1. Mo6SrSe8 in #148, P-on-Se substitution (3-fold site), 1 of 16 replaced: PBEsol+DMFT largest lasting moment of a d shell in the paramagnet 0.111 μB, largest instantaneous moment of a d shell 1.730 μB
2. Sc2MgB6 in #191: AM05 (remark: doubtful: it includes the strain energy of another functional's geometry) formation energy -0.62 eV per atom
3. TaCsAs2O8 in #12: PBEsol (remark: doubtful: two programs disagree under PBEsol) hole mass (harmonic mean over directions) 4.494 m_e
4. IrScY(001) surface in #62, 8.6 Å slab: r2SCAN mean distance to the nearest neighbour 2.675 Å, distance between the film's outermost nuclei 7.297 Å, shortest distance between two atoms 2.618 Å
5. InSbSe in #8: HSE06+D3(BJ) theoretical widest gap near the Fermi level 1.507 eV, theoretical gap between filled and empty levels 1.507 eV
6. Ba4GeTeI2 in #10, Si-on-Ge substitution, 1 of 4 replaced: r2SCAN lattice constant a 8.689 Å, lattice constant b 4.977 Å, lattice constant c 8.793 Å, mean distance from the doped site to its 6 nearest neighbours 3.283 Å, change in volume per atom -0.053 %
7. Ir12VHf3 in #123, Pd-on-Ir substitution (site 2 of 5), 1 of 24 replaced: PBEsol substitution energy 0.49 eV
8. HgCdSTe in #24, neutral vacancy on the S sublattice, periodic cell with 32 atoms: r2SCAN theoretical widest gap near the Fermi level 0.757 eV, theoretical gap between filled and empty levels 0.757 eV
9. Mo4WS5Se5 in #8: SevenNet-0+D3(BJ) (machine-learned potential) shear modulus (Hill average) 19.37 GPa, Young's modulus (Hill average) 51.77 GPa, Poisson's ratio (Hill average) 0.336
10. GaPdRu2Sc4 in #166, Ag-on-Ru substitution, 1 of 8 replaced: r2SCAN lattice constant a 4.608 Å, lattice constant c 22.70 Å, mean distance from the doped site to its 8 nearest neighbours 2.892 Å, change in volume per atom 1.438 %
11. rhombohedral barium bismuthate(10-10) surface, 3.6 Å slab: AM05 (remark: doubtful: it includes the strain energy of another functional's geometry) surface energy 0.68 J/m²
12. Pd6BC in #149: HSE06 density of states within about 0.4 eV of the Fermi level 0.290 states/eV per atom
13. SnVS4(001) surface in #14, 9.3 Å slab: HSE12 magnetic moment 0.20 μB per atom
14. ScY5Sb6 in #12: HSE06 density of states within about 0.4 eV of the Fermi level 0.096 states/eV per atom
15. Ni4Pt5Fe4(101) surface in #87, 3.4 Å slab: PBEsol density of states within about 0.2 eV of the Fermi level 1.143 states/eV per atom, spin polarisation near the Fermi level -63.69 %, largest spin moment on one atom 3.159 μB
16. In2Hf5(100) surface in #12, 18.9 Å slab: HSE12s density of states within about 0.2 eV of the Fermi level 0.666 states/eV per atom
17. orthorhombic LaGaO3 in Pnma, Cu substituting for Ga, 1 in 8: r2SCAN net spin moment of the cell 2 μB, largest spin moment on one atom 1.013 μB
18. ZrMnGe in I4/mmm: PBEsol volume 15.9 Å³ per atom
19. Sn2Pb4S2Te3Se in #8: PBEsol energy of mixing from Pb2SnSTe2 and Pb2SnSSe2 in the P3m1 structure 6.983 meV/atom
20. ZnIrCrTi(110) surface in #216, 8.5 Å slab: PBEsol mean distance to the nearest neighbour 2.516 Å, distance between the film's outermost nuclei 6.981 Å, shortest distance between two atoms 2.431 Å
21. AuPdPt4 in #123, neutral Pt-on-Au antisite defect, supercell size: 24 atoms, reference: pure elements: PBEsol formation energy -0.04 eV
22. RhCo2Ni2Al5 in P4/mmm, (101) surface, 5.6 Å film: r2SCAN (remark: doubtful) work function 4.07 eV
23. ordered Mg0.25Zn0.75O in #139: MACE-MPA-0 (machine-learned potential) formation energy -1.79 eV per atom
24. Bi2InPd6 in #189: PBEsol volume 17.6 Å³ per atom